At the GGA-PBEsol level, ordered In0.5Al0.5Te (I-42d, tetragonal) shows a theoretical smallest valence-to-conduction band gap at the same k-point of 1.351 eV.
According to GW (G0W0@HSE06), Cs2BiSbO4 (C2, monoclinic) has a theoretical smallest valence-to-conduction band gap at the same k-point of 4.123 eV.
According to evGW@r2SCAN, cotunnite (PbCl2) (Pnma, orthorhombic) has a theoretical smallest valence-to-conduction band gap at the same k-point of 5.918 eV. In experiments on it, the band gap is 4.86 eV (orthorhombic, 5 K, from n=1 and n=2 excitons, assumed hydrogenic, exciton series).
At the HSE level, HgAl2Po4 (I-4, tetragonal) (+2% biaxial strain in the (001) plane) shows a theoretical smallest valence-to-conduction band gap at the same k-point of 0.829 eV, a strain energy per atom of 2.694 meV/atom and an average in-plane stress (tensile positive) of 0.612 GPa.
According to HSE, rubidium potassium copper antimonide (Rb2KCu3Sb2) (R-3m, rhombohedral) has a theoretical smallest valence-to-conduction band gap at the same k-point of 1.891 eV.
According to r²SCAN, Sr2Y2O5 (P4/mmm) has a theoretical smallest valence-to-conduction band gap at the same k-point of 3.062 eV.
According to TM, C2H8Cl2N4Se2Zn (P-1) has a theoretical smallest valence-to-conduction band gap at the same k-point of 3.627 eV.
At the GGA-PBEsol level, InGaAl4Bi2Sb4 (Cm) (remark: doubtful: the gap is so narrow that the bands may be crossed or inverted) shows a theoretical smallest valence-to-conduction band gap at the same k-point of 0.052 eV.
According to GGA-PBEsol, ordered Ge0.4Si0.6 (Imma, orthorhombic) (+2% biaxial strain in the (010) plane) has a theoretical smallest valence-to-conduction band gap at the same k-point of 0.251 eV.
According to r2SCAN+rVV10, Cs2Sc2As2O (I4/mmm, tetragonal) has a theoretical smallest valence-to-conduction band gap at the same k-point of 0.429 eV.
At the HSE level, 3R-WS2 (R3m) shows a theoretical smallest valence-to-conduction band gap at the same k-point of 2.322 eV. Experiment gives it a smallest direct gap of 2.06 eV (3R, 77 K, A exciton transition energy, exciton binding not added).
According to GGA-PBEsol, Ga4Al3P6As (R3m, rhombohedral) (+1% biaxial strain in the (10-10) plane) has a theoretical smallest valence-to-conduction band gap at the same k-point of 1.453 eV.
At the r²SCAN level, Y2SnGeO7 (Cm, monoclinic) shows a theoretical smallest valence-to-conduction band gap at the same k-point of 4.125 eV.
At the GLLB-SC level, K2NaGeOF5 (I4mm) (+2.25% biaxial strain in the (110) plane) shows a theoretical smallest valence-to-conduction band gap at the same k-point of 7.091 eV.
At the M06-SX level, Sr3PbSn2O9 (P-3m1) (on the lattice of Ba3PbSn2O9) shows a theoretical smallest valence-to-conduction band gap at the same k-point of 2.287 eV.
At the HSE level, ordered In0.2Ga0.8Sb (Imm2, orthorhombic) shows a theoretical smallest valence-to-conduction band gap at the same k-point of 0.590 eV.
At the rev-vdW-DF2 level, CdB2O4 (I4/m, tetragonal) (-2.4% uniaxial strain along [001]) shows a theoretical smallest valence-to-conduction band gap at the same k-point of 3.379 eV.
At the PBEsol+D3(BJ) level, Si2C3 (C2/m, monoclinic) (+2% uniaxial strain along [100], other dimensions held) shows a theoretical smallest valence-to-conduction band gap at the same k-point of 1.450 eV.
At the HSE level, MgHg5SeTe5 (P3m1, trigonal) (-1.5% uniaxial strain along [1-100]) shows a theoretical smallest valence-to-conduction band gap at the same k-point of 0.163 eV.
According to HSE, BaAg2SiS3Se (P1, triclinic) has a theoretical smallest valence-to-conduction band gap at the same k-point of 2.088 eV and a 50th-percentile optical transition energy of 6.688 eV.
At the TASK level, AgNCO (Cmcm, orthorhombic) shows a theoretical smallest valence-to-conduction band gap at the same k-point of 3.007 eV.
According to HSE, LiVSe2 (R3m) (+0.75% biaxial strain in the (0001) plane) has a theoretical smallest valence-to-conduction band gap at the same k-point of 0.804 eV, a directional harmonic mean hole mass ⟨1/mh*⟩⁻¹ of 1.180 mₑ, a strain energy per atom of 1.076 meV/atom and an average in-plane stress (tensile positive) of 1.378 GPa.
At the HSE level, GeTiO3 (P4mm) (at 12 GPa) shows a theoretical smallest valence-to-conduction band gap at the same k-point of 3.618 eV and a directional harmonic mean hole mass ⟨1/mh*⟩⁻¹ of 0.521 mₑ.
At the TASK level, InAl6P6Sb (R3m, rhombohedral) shows a theoretical smallest valence-to-conduction band gap at the same k-point of 1.733 eV.